| formula | space group | case | method | remark | result |
|---|---|---|---|---|---|
| amorphous Ga-Zn-O with Ga:Zn = 1:2 | - | Zn atom (bonded to 4 O at 1.94 to 2.03 Å) (the higher in coupling of 2 such), defect-free quenched configuration #5 | r2SCAN | such values missed their lab check; a learned potential made the glass | C_Q(⁶⁷Zn) 20.8 MHz; quadrupole asymmetry parameter η 0.57 |
| amorphous In-Ga-Zn-O (In:Ga:Zn = 4:1:1) | - | In atom (bonded to 5 O; 3.89 Å from the defect) at an O vacancy holding one H (charge -1; as H on metal; the missing O was bonded to 4 In; nearest metals In at 1.9 Å, In at 1.9 Å, In at 2.2 Å, In at 2.7 Å and In at 3.9 Å) | r2SCAN | not checked against measurements; a learned potential made the glass; it may ionize in a larger cell; metals trap two of the electrons, and in HSE06 such forms are almost never as stable as charge +1; without the cell's charged background, about 0.2 eV higher per unit of positive charge; with the core hole its sign may differ | ΔE_B(In 1s, initial state) with respect to the pristine-film In average 0.28 eV; In 1s BE shift (initial state only, same atom, defective minus pristine) 0.03 eV |
| clean Ag(111) surface after uptake of 6.9 S atoms/nm² | - | 0.86 nm² supercell | r2SCAN+rVV10 | a rebuilt layer, which a real surface needn't reach; this method missed its lab check on level shifts | work function 4.96 eV; work function change relative to the unmodified surface 0.45 eV |
| NiSi2 | Fm-3m | Pd_Si center, element-rich limits at μ_i = μ_i(pure element) or where a vacancy formation energy reaches zero, other compounds neglected | RPBE on r2SCAN geometries | not checked against measurements; may not be converged with the cell's size | solution energy of Pd under Ni-rich conditions, relative to bulk Pd -1.22 eV; solution energy of Pd under Si-rich conditions, relative to bulk Pd -0.75 eV |
| adatom-reconstructed clean Ge(111)-2×2 | - | reaction Si3H8(g) → SiH(SiH3)2* + H* (dissociative adsorption; SiH(SiH3)2 goes to the Ge rest atom and H to the Ge adatom) at an adatom and the nearest rest atom (bare Ge and bare Ge), 1.66 nm² supercell | RPBE//r2SCAN+rVV10 | r2SCAN+rVV10 missed its lab check on barriers | ΔE‡ (from the adsorbed state) 1.03 eV; apparent barrier referenced to separated reactants 1.29 eV; reverse activation barrier E_a(rev) 0.48 eV; E_a,overall (largest energy increase from any state to a later one) 1.29 eV |
| vapor-phase ligand metathesis of TaH2Cl3 with AlH3 giving TaH3Cl2 and AlH2Cl | - | - | collision-limit rate theory on PBE0-D3(BJ)//ωB97X-D3(BJ) | not checked against measurements; no saddle was found, and the real rate may be far lower; the pair may be trapped as a complex | log10 rate constant (upper bound, cm3 molecule-1 s-1, 100 °C, high-P limit) -9.4; log10 rate constant (upper bound, cm3 molecule-1 s-1, 200 °C, high-P limit) -9.3; log10 rate constant (upper bound, cm3 molecule-1 s-1, 300 °C, high-P limit) -9.3; log10 rate constant (upper bound, cm3 molecule-1 s-1, 400 °C, high-P limit) -9.2 |
| Mn_Co at the Si-terminated CoSi2(111)/Si-terminated 3C-SiC(111) coincidence interface | - | one solute per 1.10 nm² of interface, lattice-matched at 9:13 surface cells with a 13.9° twist, mismatch strain of 1.5% and 1.5% taken up by SiC | RPBE | not checked against measurements; an idealized interface, with no sites tried inside the SiC | E_seg,min (from a substitutional site in bulk CoSi2, negative if bound) -0.42 eV |
| C dangling bond (backed by three Si, a C adatom over a second-layer C) with added OH near the interface of SiO2 on the polar faces of 4H-SiC | - | 0.4 Å inside the amorphous SiO2 layer from interface 1, which it forms with the Si face ((0001)) of 4H-SiC | r2SCAN | one site in one model; the site was built around H, so may be tight; a lower structure may be missing; its depth differs with its charge; not checked against measurements | dissociation energy into the defect plus a free OH radical (positive if bound), charge 0 conserved 4.11 eV; binding energy (positive if bound) relative to a free OH radical (Fermi level at mid-gap of 4H-SiC) 3.41 eV; binding energy (positive if bound) relative to a free OH radical (Fermi level at the CBM of 4H-SiC) 4.11 eV |
| Al3Ru2 | I4/mmm | Zn diffusion via vacancies, occupying the Al lattice site, associated with a missing Al atom | RPBE on r2SCAN geometries | the same calculation in r2SCAN missed its lab check; an upper bound | activation energy of diffusion at a fixed vacancy concentration 0.79 eV |
| amorphous In-Zn-O with In:Zn = 1:1 | - | O atom (bonded to 2 In and 2 Zn; 3.36 Å from the defect) at interstitial H (charge -1; as a hydroxyl; nearest metals In at 2.2 Å, Zn at 2.3 Å, Zn at 2.3 Å, Zn at 2.5 Å and Zn at 2.8 Å) | HSE06 on r2SCAN geometries | such values missed their lab check; a learned potential made the glass; it may ionize in a larger cell; metals trap two of the electrons, and in HSE06 such forms are almost never as stable as charge +1 | oxygen-17 quadrupolar coupling C_Q 4.59 MHz |
| CdI2-type HfS2 | - | Ru_i center | r2SCAN+rVV10 | the spin is unsure; a lower state may be missing | Ru local moment for q = 0 (PAW sphere) 1.51 Bohr magnetons; Ru local moment for q = -1 (PAW sphere) 0.90 Bohr magnetons |
| pristine RuAl(110) | - | ordered monolayer of the sulfonic acid C4H10O3S (R-SO3H → RSO3* + ½ H2, R = butyl), 2-molecule cell, 3.19 molecules/nm² | BEEF-vdW on rev-vdW-DF2 geometries | this kind of calculation missed its lab check; r2SCAN+rVV10's magnetism here may be an artefact; such changes were mostly too negative | change in work function after coating (Δφ) -1.91 eV |
| AlRh | Pm-3m | vanadium impurity atoms dissolved, element-rich limits at μ_i = μ_i(pure element) or where a vacancy formation energy reaches zero, other compounds neglected | RPBE on r2SCAN geometries | the same calculation in r2SCAN missed its lab check; this route is in doubt | equilibrium activation energy for diffusion by the Rh vacancy mechanism, relative to its most stable site (Rh-rich limit) 6.59 eV; Al-rich equilibrium activation enthalpy of diffusion via V_Rh, with its most stable site as the zero of energy 3.15 eV |
| low-density non-crystalline InGaZnO4 (mass density 4.75 g/cm³) | - | O vacancy with one H 3.1 Å away (charge 0; as H on metal; the missing O was bonded to 1 In, 1 Ga and 1 Zn; the metals nearest to the vacant site are In at 1.7 Å, Zn at 2.2 Å, Zn at 3.2 Å, In at 3.4 Å and Ga at 3.4 Å) | LAK on r2SCAN geometries | not checked against measurements; a learned potential made the glass; this form is never the stable one in HSE06 | standard deviation of the full EPR spectrum due to In, Ga and H hyperfine splittings 579.0 mT; RMS field spread σ_B of the whole In, Ga and H EPR hyperfine pattern about its center of gravity (largest single-nucleus contribution excluded) 12.3 mT; unpaired-spin participation ratio relative to the cell size (about 170 atoms) 0.026 |
| monoclinic HfO2 | - | (Y_Hf + Cu_i) complex, charge -1, spin 1/2, about C1 symmetry, nucleus: Hf with 7 O at 2.04 to 2.26 Å, 4.28 Å from the atom with the most spin | HSE06 | hardly checked against measurements for such a metal; this charge is never the stable one; the orbital term is left out, and may be large; the isotropic part lacks core polarization | isotropic component of the ¹⁷⁷Hf hyperfine tensor 40.4 MHz; ¹⁷⁷Hf anisotropic hyperfine parameter b (A∥ = a + 2b) 1.25 MHz |
| reaction Al(iPr-amd)(CH3)* → Al(CH3)* + iPr-amd* on Al/Cu-terminated η2-CuAl(001) (axes b < c < a) | - | iPr-amd: N,N'-diisopropylacetamidinate | RPBE//rev-vdW-DF2 | the barrier may be far too high, as the path may not begin at the reactant's lowest pose | intrinsic activation energy of the surface step, from the adsorbed reactant 1.07 eV |
| Si–Si bond scission by HF2⁻ in water for the silicon model cluster SiH(SiH3)2–SiH3 | - | no extra explicit waters, [etchant] = 1 mol/L, direct path with no adduct formed | B3LYP-D4/C-PCM | this method missed its lab check; B3LYP-D4 and ωB97M-V disagree, so the saddle may be misplaced; a lower path may exist; with so few waters the barrier may be far off | ΔG at 25 °C from the lower to the upper of the two points defining the ωB97M-V barrier 114.4 kJ mol⁻¹ |
| AlN(10-10) passivated with one OH group on every outermost Al and one H atom on every outermost N | - | band of the bend of OH bonded to Al (mixed with the Al-O stretch of OH bonded to Al; 3 modes per cell) at the reacting site before the step O-H* + SiMe3(NMe2) → O-SiMe3* + HNMe2, 0.9 nm² surface cell | PBEsol | not checked against measurements | out-of-plane IR intensity per cell 58 km/mol |
| rutile GeO2 | P4_2/mnm | Co_Ge center, charge 0, spin 1/2, about D2h symmetry, nucleus: O with 3 Ge at 1.88 to 1.91 Å, 3.92 Å from the atom with the most spin, mean of 8 alike | HSE06 | - | principal component of A(¹⁷O) with the smallest absolute value 0.00 MHz; ¹⁷O A-tensor eigenvalue of intermediate magnitude -0.01 MHz; ¹⁷O principal hyperfine coupling constant (largest in magnitude) -1.24 MHz; A_iso^core(¹⁷O) 0.18 MHz |
| shorted metal/AlN/metal structure ((0001)-oriented wurtzite film, Ru(0001) electrodes) | - | 8 cation planes thick, hcp Ru strained to fit the film, abrupt single-domain model, with 1/3 H added for each outermost cation at its top interface, polarized away from the top interface | r2SCAN+rVV10 | not checked against measurements; sensitive to the k-mesh | through-thickness electric field in the film (positive along P, negative against it) 0.6 MV/cm |
| AlSb(110) surface without adsorbates | - | neutral Ga atom on Al's site, 1.61 nm² supercell | ωB97M-V//r2SCAN+rVV10 | r2SCAN+rVV10 missed its lab check | E_seg (layer 6 → top layer), negative if favorable -0.19 eV; segregation energy from the sixth atomic layer to the second atomic layer, negative if favourable 0.03 eV; segregation energy from the sixth atomic layer to the third atomic layer, negative if favourable -0.01 eV; segregation energy to the 4th atomic layer from the 6th (negative = energetically favored) 0.00 eV |
| subsurface interstitial O under the Ni-terminated δ-Ni2Si(100) surface | - | axis convention b < a < c, θ(O) = 1.9 nm⁻², preferred site 0–2.15 Å deep | rev-vdW-DF2 | a whole plane shifted sideways, so it may depend on the slab's size | height of the oxygen atom over the uppermost atoms of the pristine surface -2.16 Å; distance from the oxygen atom to its nearest silicon neighbor 1.77 Å; distance from the oxygen atom to its nearest nickel neighbor 2.01 Å; QTAIM charge of O -1.47 e |
| bare Pt(111) | - | ordered monolayer of the alcohol C8H18O (R-OH → RO* + ½ H2, R = octyl), 4.28 molecules per nm², 2 per cell | rev-vdW-DF2 | - | gauche defect count of the molecular tails 0 per cell; average number of molecule–surface bonds 1.5 per molecule; mean O_ads–Pt_surf bond length 2.12 Å |
| gas-phase silylation Ti(CH3)2Cp2 + Si2H6 → Ti(SiH3)(CH3)Cp2 + SiH3CH3 | - | - | ωB97X-D3(BJ) | - | Ti–C interatomic distance for the bond that reacts in the first reactant 2.14 Å; MBO(Ti–C) for the reacting bond in the first reactant 1.11; first reactant's Hirshfeld charge on titanium 0.34 e; interatomic distance of the second reactant's Si–Si bond involved in the reaction 2.33 Å; Mayer bond order for the Si-Si bond of the second reactant that undergoes reaction 0.95; net atomic charge of the reacting Si in reactant 2 by Hirshfeld partitioning 0.2 e |